Computed values

## Pb2Mg2Ba (P4/nmm)
r2SCAN results
R(450 nm): 58 %
R(550 nm): 52 %
R(633 nm): 45 %
R(650 nm): 44 %

## Fe4(OH)12·H2O (P1)
r2SCAN+U results
maximum integrated spin magnetization within an atomic sphere: 4.03 μB